Simulation summary

Calculations on an O atom (bonded to 1 Ga and 2 Zn; 2.73 Å from the defect) at interstitial H (charge -1; as a hydroxyl; nearest metals Zn at 2.3 Å, Ga at 2.4 Å, Ga at 2.4 Å, In at 2.8 Å and In at 3.2 Å) in a-InGaZnO (In:Ga:Zn = 1:3:2) with LAK on r2SCAN geometries (remark: such values missed their lab check; a learned potential made the glass; metals trap two of the electrons, and in HSE06 such forms are almost never as stable as charge +1; includes a lasting rearrangement of the glass) yield a ¹⁷O quadrupole coupling constant (C_Q) of 4.07 MHz.
With r2SCAN+rVV10, we obtain for the reaction BuPO3H2 → C4H10O3P* + H* (by C-H scission; BuPO3H2 = butylphosphonic acid) on bare W(110) (1.13 nm² cell) a QTAIM charge of the reacting C atom at the transition state of -0.92 e and a QTAIM charge of the reacting H atom at the transition state of -0.09 e.
Calculations on an O atom (bonded to 1 In and 2 Zn; 2.76 Å from the defect) at an O vacancy holding one H (charge -1; as H on metal; the missing O was bonded to 1 In, 2 Ga and 1 Zn; nearest metals Ga at 1.7 Å, Ga at 1.7 Å, Zn at 1.9 Å, In at 2.6 Å and Ga at 3.2 Å) in a-InGaZnO (In:Ga:Zn = 1:3:6) with r²SCAN (remark: not checked against measurements; a learned potential made the glass; metals trap two of the electrons, and in HSE06 such forms are almost never as stable as charge +1; without the cell's charged background, about 0.2 eV higher per unit of positive charge; with the core hole its sign may differ) yield an initial-state O 1s core-level binding energy shift relative to the O average in the defect-free film of -0.46 eV and an initial-state O 1s core-level binding energy shift relative to the same atom in the defect-free structure of 0.15 eV.
With LAK on r2SCAN geometries, we obtain for an O atom (bonded to 2 In and 2 Zn; 3.31 Å from the defect) at interstitial H (charge -1; as H on metal; nearest metals In at 1.8 Å, Zn at 1.9 Å, In at 2.7 Å, Zn at 2.8 Å and Zn at 3.6 Å) in a-InGaZnO (In:Ga:Zn = 5:1:3) (remark: such values missed their lab check; a learned potential made the glass; usually not the lowest form at this charge) a ¹⁷O quadrupole coupling constant (C_Q) of -1.66 MHz.